Calculated properties

[DFT (r2SCAN)] SrPtV₂O₈ (P-3m1, trigonal): electron effective mass m* = 2.80 m0
[DFT (r2SCAN)] Ba₄Ag₃In (Pmm2, orthorhombic): B_0 = 23 GPa
[DFT (r2SCAN)] Y₂ZrCo₂ (Immm, orthorhombic) (remark: metallic, and in good metals electrons carry most of the heat): bulk modulus divided by modulus of rigidity = 2.30, speed of longitudinal sound waves = 4.37 km/s, speed of sound (transverse waves) = 2.30 km/s, mean sound velocity v_m = 2.57 km/s, Debye temperature T_D = 278 K, minimum phonon thermal conductivity = 0.66 W m⁻¹ K⁻¹
[DFT (r2SCAN)] Ba2N2F (C2/c) (remark: metallic, and in good metals electrons carry most of the heat): bulk modulus divided by modulus of rigidity = 2.08, speed of longitudinal sound waves = 3.63 km/s, speed of sound (transverse waves) = 1.96 km/s, mean sound velocity v_m = 2.19 km/s, Debye temperature T_D = 241 K, minimum phonon thermal conductivity = 0.57 W m⁻¹ K⁻¹